Calculated properties

Rb2Sn2O5 (No. 123)
functional: GGA-PBE
ΔEf: -1.45 eV atom⁻¹

K2SeBr6 (Fm-3m)
functional: GGA-PBEsol
remark: doubtful
harmonic mean of the directional hole effective masses: 0.959 m0